First-principles data

We ran TASK on InAlN₂ (indium aluminum nitride) (space group R3̄m) (under 6 GPa pressure) and found that its calculated energy band gap is 3.3 eV. When Al0.5In0.5N (alloy, wurtzite, P63mc) is measured, the optical gap is 2.56 eV (film, sputtered on sapphire, degenerate n-type 10^20-10^21 cm-3, Burstein-Moss shifted). We ran r²SCAN on Ba₂AuSi (barium gold silicide) (space group R3m) and found that its a is 4.521 angstrom, its lattice parameter c is 26.75 angstrom, its density is 5.257 g/cm³ and its mean distance to the closest neighbouring atom is 3.000 angstrom. When La₂SeO₅ (space group Aem2) (under 8 GPa pressure) is calculated with rev-vdW-DF2, the calculated energy band gap is 3.0 eV. We ran PBEsol on Cd₅HgTe₆ (cadmium mercury telluride) (space group P3m1) (remark: without LO-TO splitting) and found that its highest Γ-point phonon frequency is 159 cm⁻¹. We ran MS-PBEl on AlCoRuNi intermetallic (space group Pmmm) and found that its cell volume per atom is 12 Å³/atom. When VAu₄ intermetallic (space group I4/mmm) is calculated with HSE06 (remark: without LO-TO splitting), the highest Γ-point phonon frequency is 246 cm⁻¹. We ran MACE-MPA-0 (machine-learned potential) on PdAgN₂ (palladium silver nitride) (space group R3̄m) (remark: without LO-TO splitting) and found that its highest Γ-point phonon frequency is 531 cm⁻¹. We ran PET-OMat-S+D3(BJ) (machine-learned potential) on Li3NbO4 (space group I4/mmm) (+1.5% biaxial strain in the (110) plane) and found that its strain energy per atom is 3.100 meV per atom and its mean in-plane stress σ_∥ (positive = tensile) is 3.765 GPa. We ran MS1 on GaAl2BN4 (space group I-4) (at 4 GPa) and found that its cell volume per atom is 9 Å³/atom. We ran DD-PBE0+SOC on Li₂AgAuS₂ (lithium silver gold sulfide) (space group C2/m) and found that its calculated energy band gap is 2.5 eV. We ran DD-RSH-CAM on 4H-ZnS (under 5 GPa pressure) and found that its calculated energy band gap is 4.2 eV. When ZnS (4H, P63mc) at ambient pressure is measured, the band gap is 3.85 eV. When Ni₃Ag₂Bi intermetallic (space group P6̄m2) (in the Ni₃In₂Bi lattice) is calculated with PBEsol (remark: without LO-TO splitting), the highest Γ-point phonon frequency is 221 cm⁻¹. We ran HSE06 on TaVSi₂As₂ (space group P4mm) and found that its bulk modulus B is 172 GPa. When NaTaN₂ (sodium tantalum nitride) (space group R3̄m) (under 10 GPa pressure) is calculated with r²SCAN, the volume strain ε_V is -6.079 %. When B₂PSb (space group P4̄m2) (strained +3.38% in shear between [110] and [001]) is calculated with PET-MAD-S 1.6 (machine-learned potential), the directionally averaged lattice thermal conductivity κ_L at 300 K is 175.6 W/mK, the κ_lat ⊥ c at 300 K is 189.1 W/mK, the lattice thermal conductivity parallel to c (300 K) is 148.6 W/mK and the average lattice thermal conductivity of the isotopically pure crystal at 300 K is 222.8 W/mK. We ran PBEsol on MoNi₂Al intermetallic (space group P4/mmm) and found that its C33 is 265.4 GPa, its C44 is 157.6 GPa, its ħω_p (directional average) is 5.727 eV, its basal-plane Drude plasma energy ħω_p is 6.197 eV, its intraband plasma energy for polarisation parallel to the c axis is 4.645 eV and its orientation-averaged ρλ product is 6.874 10⁻¹⁶ Ω m².